Computed values

LAK on r2SCAN geometries gives an In atom (neighbours O at 2.05, 2.13, 2.17, 2.26 and 2.29 Å; nearest metal Zn at 3.09 Å; 4.66 Å from the defect) at an O vacancy (charge +1; the missing O was bonded to 3 In and 1 Ga; nearest metals In at 1.9 Å, In at 2.3 Å, In at 2.5 Å, Ga at 2.8 Å and In at 3.8 Å) in a-InGaZnO (In:Ga:Zn = 3:2:1) (remark: not checked against measurements; a learned potential made the glass; it may ionize in a larger cell; the isotropic part lacks core polarization; this form is never the stable one in HSE06) a ¹¹⁵In isotropic hyperfine coupling constant of 235 MHz, a principal ¹¹⁵In hyperfine coupling constant of least magnitude of 231 MHz, a middle eigenvalue of the In-115 hyperfine matrix (ordered by magnitude) of 232 MHz and a principal hyperfine parameter Aii of ¹¹⁵In (largest in magnitude) of 242 MHz.

HSE06+rVV10 on r2SCAN+rVV10 geometries predicts that Ru adatom on free-standing h-BN monolayer containing a four-atom nanopore (one N and its three nearest neighbours) with O in place of its 6 rim atoms (landing site, 68 atoms in the sheet supercell) has a highest occupied level relative to vacuum on the atom side of -4.62 eV and an energy of the lowest unoccupied state referenced to the atom-side vacuum level of -2.42 eV.